Simulation summary

1. Na<sub>2</sub>Cd<sub>2</sub>SnAs (sodium cadmium tin arsenide) (space group P4mm): r2SCAN magnetic moment 0.00 μB/atom
2. NaInSi<sub>2</sub>O<sub>6</sub> (space group C2/c): HSE06 theoretical band gap 5.58 eV
3. Na2TeO3 (space group Cc): r²SCAN, for one domain at 0 K size of the longitudinal piezoelectric coefficient d along c 15.2 pC/N
4. Ca<sub>2</sub>InS<sub>2</sub>Br<sub>3</sub> (space group C2/m): r²SCAN+rVV10 formation energy -1.80 eV/atom